First-principles data

| crystal | symmetry | system | functional | remark | result |
|---|---|---|---|---|---|
| Y2PtSi | No. 11 | (0 0 1) surface, 21.9 Å thick film | r2SCAN+SOC | - | mean density of states in a window of roughly ±0.2 eV centred on E_F 0.357 states/eV per atom |
| Ca4YIn5 | P4/mmm | (110) surface, 10.7 Å film | HISS | doubtful: it includes the strain energy of another functional's geometry | surface formation energy 0.72 J/m^2 |
| ordered Sn0.5Ge0.5 | No. 186 | (10-10) surface, 15.0 Å thick hydrogen-passivated film | HSE12s | doubtful: this k-mesh is coarse for a metal | valence band maximum below the vacuum level 4.65 eV |
| ordered Mg0.1Zn0.4Cd0.1Hg0.4Se0.4Te0.6 | No. 1 | - | PET-MAD-S 1.6+D3(BJ) (machine-learned potential) | - | polycrystalline transverse sound velocity 1.648 km/s; elastic Debye temperature θ_D 178.5 K |
| CaMgP2Se6 | No. 146 | - | LDA | doubtful: it includes the strain energy of another functional's geometry | E_f -0.72 eV per atom |
| Mn2TiSe4 | Cm | (010) surface, 5.2 Å film | GGA-PBEsol | - | surface formation energy 0.71 J/m^2 |
| TiTaCu2Ge4 | No. 99 | - | r²SCAN | - | lattice parameter a 3.661 Å; length of lattice vector c 8.903 Å |
| Co2AlSi | Fm-3m | - | r²SCAN | - | mean density of states in a window of roughly ±0.2 eV centred on E_F 0.250 states/eV per atom; Fermi-surface average of v_F 7.217 10⁵ m/s; spin polarisation near the Fermi level 56.10 %; Voigt–Reuss–Hill shear modulus 123.2 GPa; Young's modulus (Voigt–Reuss–Hill average) 311.8 GPa; second-order elastic constant C11 349.1 GPa |
| Mg2YPd4Al | No. 166 | (10-10) surface, 5.2 Å thick film | r²SCAN | - | surface formation energy 1.30 J/m^2 |
| BaPdGa | No. 198 | (1 1 0) surface, 9.6 Å thick film | vdW-DF3-opt2 | - | vacuum work function 2.61 eV |
| ordered Ga1.5Al0.5Se0.5Te2.5 | No. 8 | N at the Se position, 1/5 substitution | MACE-MPA-0 (machine-learned potential) | - | substitutional energy 2.87 eV |
| ordered Mg0.5Zn0.5Se | No. 8 | neutral vacancy on the Se sublattice (site 2 of 8), 32-atom supercell, referenced to the pure elements | PET-OMat-S (machine-learned potential) | - | energy of formation 3.60 eV |